DFT results

| Compound | Method | Remark | log10 k_fwd (s⁻¹) at 200 °C | log10 k_fwd (s⁻¹) at 300 °C | log10 k_fwd (s⁻¹) at 400 °C | log10 of the backward rate constant in site⁻¹ s⁻¹ at 300 °C and unit coverages |
|---|---|---|---|---|---|---|
| CCHCHCHC* → CCHCCHC* + H* on Ru(0001) | harmonic transition-state theory on optB88-vdW//rev-vdW-DF2 | the same calculation in rev-vdW-DF2 missed its lab check on barriers | 1.2 | 3.3 | 4.8 | 8.0 |
| ZnF* dissociation to Zn* and F* on the Mo(110) surface | harmonic transition-state theory on rev-vdW-DF2 | this method missed its lab check on barriers; the saddle is mainly another motion than the bond's breaking | 12.0 | 12.1 | 12.2 | 9.5 |